## Pb5STe4 (space group R-3m, no. 166), (11-20) surface plane, 9.0 Å film
PBEsol results
E_vac − E_CBM: 3.87 eV

## Ga3Al2P5 (space group C2, no. 5), (100) surface plane, 4.3 Å film
HSE06 results
E_vac − E_CBM: 3.91 eV